First-principles data

When Mg2AlSn (space group I4/mmm) is calculated with r2SCAN+D3(BJ), the E_form is -0.04 eV/atom.
We ran PET-OMAD-S (machine-learned potential) on AlB2N3 (space group P3m1) (under biaxial strain of +2% in the (11-20) plane, other dimensions fixed) and found that its strain energy Es is 13.16 meV atom⁻¹ and its ⟨σ∥⟩ (tension positive) is 13.65 GPa.
When Ca2Ag3Sn (space group R-3m) is calculated with DFT (PBEsol), the electronic DOS in a window of about ±0.2 eV centered on the Fermi energy is 0.482 states/eV per atom, the Drude ħω_p (rms average over x, y and z) is 4.598 eV, the intraband plasma frequency ωp (E ∥ ab) is 4.132 eV, the bare c-axis plasma frequency ωp,c is 5.410 eV, the directionally averaged resistivity–mean free path product is 15.63 10⁻¹⁶ Ω m² and the product of resistivity and electron mean free path in the ab plane is 18.34 10⁻¹⁶ Ω m².
We ran DFT (PBEsol) on ZrHgS2 (space group R-3m) and found that its computed bandgap is 0.00 eV.
When In4GaAsBi4 (space group Imm2) (on the lattice of In4GaAsSb4) is calculated with DFT (r2SCAN), the electronic DOS in a window of about ±0.2 eV centered on the Fermi energy is 0.035 states/eV per atom.
We ran DFT (r2SCAN) on Pd3Pt3Cu2 (space group Immm) and found that its V/N is 14.2 Å^3/atom.
We ran evGW@r2SCAN on Li2MgH4 (space group I4/mmm) and found that its computed bandgap is 5.34 eV.
When MgHg2S3 (space group Cc) (ε_[010] = +2.4%, uniaxial) is calculated with DFT (r2SCAN), the computed bandgap is 0.96 eV.
When In3Ga4SbAs6 (space group Cm) is calculated with PET-OMat-S (machine-learned potential), the Voigt–Reuss–Hill shear modulus is 29.41 GPa, the Young's modulus E in the Hill approximation is 73.88 GPa, the isotropic Poisson ratio (VRH) is 0.256, the empirically estimated Vickers hardness is 4.441 GPa, the speed of sound (longitudinal, polycrystalline) is 4.138 km/s and the transverse sound velocity vt of the polycrystalline aggregate is 2.370 km/s.
We ran SevenNet-0 (machine-learned potential) on Y3In3Bi2O14 (space group C2) (remark: doubtful: the cell and its end members may not have kept one structure) and found that its mixing enthalpy with respect to Cmcm Y3BiO7 and Cmcm In3BiO7 is 7.770 meV atom⁻¹.
We ran DFT (r2SCAN) on LiBaSeH (space group P4/nmm) and found that its mass density is 3.976 g/cm3, its average distance from each atom to its closest neighbor is 2.596 Å, its lattice parameter a is 4.511 Å, its c lattice constant is 9.203 Å and its average distance from the Se site to its first coordination shell is 2.494 Å.
When RuTaO4 (space group I41md) is calculated with AM05 (remark: doubtful: the smearing may have much effect on the result), the net magnetization is 0.04 Bohr magnetons per atom.